Calculated properties

[HSE06] aluminium nitride (AlN), technetium on the aluminum site (Tc_Al), charge -1, spin 5/2, about C3v symmetry, nucleus: N with 3 Al at 1.84 to 1.85 Å and 1 Tc at 2.14 Å, 2.14 Å from the atom with the most spin: ¹⁴N principal hyperfine coupling constant (smallest in magnitude) = 1.29 MHz, intermediate-magnitude principal value of the ¹⁴N hyperfine tensor = 1.49 MHz, ¹⁴N HFC tensor principal value of greatest magnitude = 1.49 MHz, core-polarization contribution to the ¹⁴N isotropic hyperfine coupling constant = -0.98 MHz
[HSE06] β-Si3N4 (P63/m), interstitial Ag, charge -2, spin 1/2, about Cs symmetry, nucleus: N with 3 Si at 1.73 to 1.77 Å, 3.38 Å from the atom with the most spin, mean of 2 alike (remark: this charge is never the stable one): ¹⁴N principal hyperfine coupling constant (smallest in magnitude) = 7.03 MHz, intermediate-magnitude principal value of the ¹⁴N hyperfine tensor = 7.11 MHz, ¹⁴N HFC tensor principal value of greatest magnitude = 10.7 MHz, core-polarization contribution to the ¹⁴N isotropic hyperfine coupling constant = -1.02 MHz